r2SCAN+rVV10 gives Bi2NiSiS6 in #2 an average volume per atom of 24 Å³/atom.
DFT-r2SCAN predicts that K4LiSn2N3 in C2 has an average volume per atom of 32 Å³/atom.
DFT-r2SCAN predicts that A15 Nb3Al in #223 (no spin) has an average volume per atom of 17 Å³/atom.
DFT-r2SCAN gives BaAg4 in #139 an average volume per atom of 25 Å³/atom.